| formula | system | theory | kinetic energy of F along the surface normal at t = 71.68 fs [eV] |
|---|---|---|---|
| (111)-oriented Si slab with one Si-H bond per top atom, to which 5.2 HF per nm² is then added | recoil ejection of F from the surface, kick along the outward normal to the F atom, which has 1 F-Si bond to the surface and is outermost, 1.15 nm² cell at 0 K, one trajectory after a recoil of 8.741 eV | r²SCAN molecular dynamics | 0.80 |